Compound  Symmetry  Functional  Volume-normalized absorption cross section of a small nanosphere in water (400–700 nm) [μm²/μm³]  Volume-normalized absorption cross section of a small nanosphere in water (700–1350 nm) [μm²/μm³]
Sr6Pd5  Immm  r2SCAN  33  6.3
hexagonal Ca3In3PdSi2  P-62m  r2SCAN  17  4.5